Computed values

formula & case & method & remark & result \\
\hline
amorphous In-Zn-O with In:Zn = 1:2 & O atom (bonded to 2 In and 2 Zn; 3.25 Å from the defect) at interstitial H (charge +1; as a hydroxyl; nearest metals Zn at 2.3 Å, In at 2.5 Å, In at 2.6 Å, In at 2.8 Å and In at 2.9 Å) & LAK on r²SCAN geometries & such values missed their lab check; a learned potential made the glass & electric quadrupole coupling constant C_Q of the O-17 nucleus 0.83 MHz \\
amorphous Ga-Zn-O with Ga:Zn = 1:2 & O atom (bonded to 1 Ga and 2 Zn at 1.83 to 1.90 Å), defect-free, melt-quenched sample 6 & DFT (r2SCAN) & such values missed their lab check; a learned potential made the glass & electric quadrupole coupling constant C_Q of the O-17 nucleus 4.45 MHz; quadrupolar asymmetry parameter η$_Q$ 0.46 \\
amorphous In-Ga-Zn oxide (In:Ga:Zn = 2:3:1) & O atom (bonded to 1 In and 2 Ga; 3.27 Å from the defect) at an O vacancy with one H 2.6 Å away (charge -1; as H on metal; the missing O was bonded to 3 In; the metals nearest to the vacant site are In at 1.5 Å, In at 2.0 Å, In at 2.3 Å, Ga at 3.1 Å and Zn at 3.2 Å) & LAK on r²SCAN geometries & such values missed their lab check; a learned potential made the glass; metals trap two of the electrons, and in HSE06 such forms are almost never as stable as charge +1 & electric quadrupole coupling constant C_Q of the O-17 nucleus 4.18 MHz \\
amorphous In-Zn-O with In:Zn = 2:1 & O atom (bonded to 3 In and 1 Zn at 2.09 to 2.18 Å), defect-free, melt-quenched sample 8 & DFT (r2SCAN) & such values missed their lab check; a learned potential made the glass & electric quadrupole coupling constant C_Q of the O-17 nucleus 2.57 MHz; quadrupolar asymmetry parameter η$_Q$ 0.81 \\
amorphous In-Ga-O with In:Ga = 2:1 & O atom (bonded to 2 In and 2 Ga; 2.64 Å from the defect) at an O vacancy (charge +2; the missing O was bonded to 3 Ga; nearest metals Ga at 2.2 Å, Ga at 2.5 Å, Ga at 2.6 Å, Ga at 2.8 Å and Ga at 3.1 Å) & HSE06 on r²SCAN geometries & such values missed their lab check; a learned potential made the glass; the structure isn't a minimum in HSE06 & electric quadrupole coupling constant C_Q of the O-17 nucleus 2.90 MHz \\
amorphous In-Ga-Zn-O (In:Ga:Zn = 2:1:3) & O atom (neighbours Ga at 1.84 Å (which has 4 O), Zn at 2.01 Å (3 O), Zn at 2.07 Å (4 O), In at 2.23 Å (6 O); 2.29 Å from the defect) at an O vacancy (charge +2; the missing O was bonded to 1 Ga and 2 Zn; nearest metals Zn at 2.0 Å, Ga at 2.4 Å, Zn at 2.7 Å, Zn at 2.8 Å and Ga at 3.3 Å) & HSE06 on r²SCAN geometries & such values missed their lab check; a learned potential made the glass; includes a lasting rearrangement of the glass & electric quadrupole coupling constant C_Q of the O-17 nucleus -2.72 MHz; quadrupolar asymmetry parameter η$_Q$ 0.33 \\
amorphous In-Ga-O with In:Ga = 1:5 & O atom (bonded to 3 Ga at 1.86 to 2.32 Å), defect-free, melt-quenched sample 5 & DFT (r2SCAN) & such values missed their lab check; a learned potential made the glass; the sign means little, as η is near 1 & electric quadrupole coupling constant C_Q of the O-17 nucleus 4.97 MHz; quadrupolar asymmetry parameter η$_Q$ 0.94 \\
amorphous In-Zn-O with In:Zn = 1:5 & O atom (bonded to 1 In and 3 Zn at 1.91 to 2.22 Å) (the lower in coupling of 2 such), defect-free, melt-quenched sample 4 & HSE06 on r²SCAN geometries & such values missed their lab check; a learned potential made the glass & electric quadrupole coupling constant C_Q of the O-17 nucleus 2.51 MHz \\
amorphous In-Ga-O with In:Ga = 1:1 & O atom (bonded to 2 In and 2 Ga at 1.84 to 2.57 Å), defect-free, melt-quenched sample 8 & DFT (r2SCAN) & such values missed their lab check; a learned potential made the glass & electric quadrupole coupling constant C_Q of the O-17 nucleus 3.70 MHz; quadrupolar asymmetry parameter η$_Q$ 0.51 \\
amorphous Ga-Zn-O with Ga:Zn = 5:1 & O atom (bonded to 2 Ga and 1 Zn; 2.67 Å from the defect) at interstitial H (charge -1; as H on metal; nearest metals Zn at 1.7 Å, Ga at 1.7 Å, Zn at 2.8 Å, Ga at 3.1 Å and Ga at 3.1 Å) & DFT (r2SCAN) & such values missed their lab check; a learned potential made the glass; usually not the lowest form at this charge & electric quadrupole coupling constant C_Q of the O-17 nucleus 4.62 MHz; quadrupolar asymmetry parameter η$_Q$ 0.85 \\
amorphous Ga-Zn-O with Ga:Zn = 2:1 & O atom (bonded to 2 Ga and 1 Zn; 3.87 Å from the defect) at interstitial H (charge -1; as a hydroxyl; nearest metals Ga at 2.5 Å, Ga at 2.7 Å, Ga at 3.1 Å, Ga at 3.3 Å and Ga at 3.3 Å) & DFT (r2SCAN) & such values missed their lab check; a learned potential made the glass; metals trap two of the electrons; includes a lasting rearrangement of the glass & electric quadrupole coupling constant C_Q of the O-17 nucleus 6.21 MHz; quadrupolar asymmetry parameter η$_Q$ 0.14 \\
amorphous In-Ga-Zn-O (In:Ga:Zn = 2:1:1) & O atom (bonded to 3 In and 1 Ga; 3.21 Å from the defect) at an O vacancy holding one H (charge +1; as H on metal; the missing O was bonded to 3 In and 1 Zn; nearest metals In at 2.0 Å, Zn at 2.0 Å, In at 2.3 Å, In at 2.4 Å and Ga at 3.2 Å) & HSE06 on r²SCAN geometries & such values missed their lab check; a learned potential made the glass & electric quadrupole coupling constant C_Q of the O-17 nucleus 1.80 MHz \\
amorphous In-Ga-Zn-O (In:Ga:Zn = 3:1:1) & O atom (bonded to 4 In; to 3 In and 1 Ga without the defect; 2.18 Å from the defect) at an O vacancy with one H 2.8 Å away (charge -1; as H on metal; the missing O was bonded to 3 In and 1 Ga; the metals nearest to the vacant site are Ga at 1.4 Å, In at 2.0 Å, In at 2.5 Å, In at 3.6 Å and Ga at 3.9 Å) & DFT (r2SCAN) & such values missed their lab check; a learned potential made the glass; metals trap two of the electrons, and in HSE06 such forms are almost never as stable as charge +1 & electric quadrupole coupling constant C_Q of the O-17 nucleus 3.48 MHz; quadrupolar asymmetry parameter η$_Q$ 0.75 \\
amorphous In-Ga-Zn oxide (In:Ga:Zn = 3:2:1) & O atom (bonded to 4 In at 2.15 to 2.56 Å), defect-free, quenched sample 3 & HSE06 on r²SCAN geometries & such values missed their lab check; a learned potential made the glass & electric quadrupole coupling constant C_Q of the O-17 nucleus 3.78 MHz \\
amorphous In-Ga-Zn oxide (In:Ga:Zn = 3:1:2) & O atom (bonded to 4 In; 2.95 Å from the defect) at an O vacancy (charge +2; the missing O was bonded to 2 In, 1 Ga and 1 Zn; nearest metals In at 2.0 Å, Ga at 2.1 Å, In at 2.6 Å, Zn at 2.8 Å and Zn at 3.2 Å) & LAK on r²SCAN geometries & such values missed their lab check; a learned potential made the glass; includes a lasting rearrangement of the glass & electric quadrupole coupling constant C_Q of the O-17 nucleus 2.81 MHz \\
amorphous In-Ga-Zn-O (In:Ga:Zn = 1:3:6) & O atom (bonded to 4 Zn; 2.58 Å from the defect) at an O vacancy holding one H (charge -1; as H on metal; the missing O was bonded to 1 Ga and 3 Zn; nearest metals Zn at 1.5 Å, Ga at 1.7 Å, Zn at 2.0 Å, Zn at 2.3 Å and Ga at 3.4 Å) & DFT (r2SCAN) & such values missed their lab check; a learned potential made the glass; metals trap two of the electrons, and in HSE06 such forms are almost never as stable as charge +1; the sign means little, as η is near 1 & electric quadrupole coupling constant C_Q of the O-17 nucleus 2.53 MHz; quadrupolar asymmetry parameter η$_Q$ 0.97 \\